First-principles data

With DD-PBE0 on HSE06 geometries, we obtain for a Si vacancy in HfSiO4 (I41/amd) (charge +1, spin 3/2, about Cs symmetry, nucleus: O with 1 Si at 1.78 Å and 2 Hf at 2.20 to 2.29 Å, 4.59 Å from the atom with the most spin, mean of 2 alike) (remark: this charge is never the stable one; a lower, rearranged state exists; the state is in doubt; the ground state is unsure) an isotropic hyperfine parameter a for ¹⁷O of -20.0 MHz, an axial component of the ¹⁷O hyperfine tensor, (A∥ − A_iso)/2 of -25.5 MHz, a ¹⁷O quadrupole coupling constant of -7.00 MHz and a site spin magnetisation (Voronoi-cell integration) of 0.475 electrons.
Calculations on a Zn atom (bonded to 4 O at 1.93 to 2.13 Å) (the higher in coupling of 2 such) in a-InGaZnO4 obtained at a quenching rate of 3 K ps⁻¹ (defect-free, quenched sample 2) with LAK on r2SCAN geometries (remark: such values missed their lab check; a learned potential made the glass) yield an electric quadrupole interaction constant C_Q(⁶⁷Zn) of 24.7 MHz.
Calculations on a pair made of a Hf vacancy and the H interstitial in monoclinic HfO2 (P21/c) (charge -1, atom: Hf with 6 O at 2.03 to 2.21 Å, 3.5 Å from the defect) with r2SCAN ΔSCF (remark: such values missed their lab check, which had only other elements; the frozen core may make Hf's shifts 10 to 20% too large) yield a Hf 4f BE shift vs. pristine crystal of -0.13 eV, an initial-state Hf 4f binding-energy shift with respect to the pristine crystal of -0.13 eV and a core-hole screening component of the hafnium 4f XPS chemical shift vs. the defect-free crystal of 0.00 eV.
Calculations on C on the As site in GaAs (charge -1, no free-carrier scattering, 1e20 defects/cm³) with HSE06 (partly with r2SCAN force constants) + T-matrix and Boltzmann transport (remark: the same calculation in r2SCAN missed its lab check on dopants that give free carriers; the defect's scattering is probably a little low) yield a lattice thermal conductivity κL at 200 K of 48.1 W/m·K, a lattice thermal conductivity κL at 400 K of 25.1 W/m·K and a lattice thermal conductivity κL at 600 K of 17.0 W/m·K.
With r2SCAN ΔSCF on r2SCAN+rVV10 geometries, we obtain for a Mo atom (in MoO2; bonded to 2 O, and to 2 Ir of the surface) of the adsorbed product of the step MoO2Cl* → MoO2* + Cl* (earlier: MoO2Cl2 dissociates at its bond to Cl) on bare Ir(111) slab (coverage 0.98 per nm²) (remark: its lab check passed, but had no case like this; its calibration, in a metal, may not carry over; the product may have lower forms; less sure for a transition metal in a compound) a Mo 3d5/2 binding energy (referenced to the Fermi level, calibrated to one measured line) of 229.00 eV.
With r2SCAN+rVV10, we obtain for the reaction Zr-O + H2O → Zr-OH + H-O of one molecule with one Zr-O bond in non-crystalline Zr2Al2O7 (at one 2.28 Å bond picked as typical, with the attacked Zr bonded to 8 O, and the leaving O to 2 Al and 2 Zr at angles of 99°, 102° and 135° to the bond, with the molecule beside it, before it reacts) (remark: a learned potential made the glass; other bonds change too) a Bader charge on Zr at the site of attack of 2.67 e, a net Bader charge on the departing O of -1.54 e, a q_Bader(O of the molecule) of -1.40 e and a QTAIM charge of the transferred H atom of 0.64 e.
With DFT-r2SCAN, we obtain for the bcc Mo(110)/Mo(110) interface with 3.6 × 10¹⁴ Si atoms/cm² between the two sides (listed from the bottom up, close-packed rows parallel) (remark: an idealized interface) a mean Bader charge of the interlayer's Si atoms of -0.56 e and a shortest silicon-molybdenum distance of 2.71 angstrom.
Calculations on V(S)-mediated O(S) diffusion in cubic ZnS (path: the lowest for long-range travel, charge +2) with DFT-PBEsol (remark: not checked against measurements) yield a lowest eigenvalue of the saddle-point elastic dipole tensor relative to the orientation-averaged ground state (positive for lattice expansion) of 3.8 eV, a second-largest eigenvalue of the migration dipole tensor P_sad − ⟨Pgs⟩, ground state averaged over its orientations, positive sign for dilation of 4.3 eV and a largest eigenvalue of ΔPij = Pij(saddle) − ⟨Pij(ground state)⟩ averaged over orientations (positive for lattice expansion) of 9.1 eV.